According to r²SCAN on HSE06 geometries, Mn at the Ga position in monoclinic indium gallium zinc oxide in P2/m, #10 (Ga and Zn ordered in rows, charge 0, spin 2, about Cs symmetry, nucleus: In with 6 O at 2.14 to 2.25 Å, 3.63 Å from the atom with the most spin, mean of 2 alike) (remark: the sign means little, as η is near 1) has a quadrupole coupling eQVzz/h of ¹¹⁵In of -153 MHz.